Simulation summary

| Formula | Space group | Functional | Remark | Result |
|---|---|---|---|---|
| C15 TiCr2 | - | r2SCAN + Boltzmann transport | this method missed its lab check | electron mean free path λ at 295 K, from the ρλ product and the phonon-limited resistivity 9.44 nm; electronic mean free path at 295 K, weighted by contribution to the current 11.0 nm |
| AlB2-type TaB2 | P6/mmm | r2SCAN+SOC + Boltzmann transport | the same calculation in r2SCAN missed its lab check; the phonons aren't converged | electron mean free path λ along a at 295 K, from the ρλ product and the phonon-limited resistivity 4.70 nm; phonon-limited electron mean free path at 295 K along the c axis, calculated as ρλ divided by the phonon-limited resistivity 4.60 nm; current-weighted electron mean free path along the a axis at 295 K 5.48 nm; current-weighted average electronic mean free path in the c direction at 295 K 5.35 nm |
| C14 ScOs2 | - | PBEsol + Boltzmann transport | the same calculation in r2SCAN missed its lab check; the mean free path is too short for Boltzmann transport to be reliable | electron mean free path λ along a at 295 K, from the ρλ product and the phonon-limited resistivity 1.86 nm; phonon-limited electron mean free path at 295 K along the c axis, calculated as ρλ divided by the phonon-limited resistivity 1.90 nm; current-weighted electron mean free path along the a axis at 295 K 2.17 nm; current-weighted average electronic mean free path in the c direction at 295 K 2.12 nm |